| crystal | case | theory | r(Ga-S) (center to ligand) [Å] | angle subtended at Ga by two S atoms [°] |
|---|---|---|---|---|
| gaseous Ga(SMe)3 | name: tris(methanethiolato)gallium | ωB97X-D3(BJ) | 2.178 | 120 |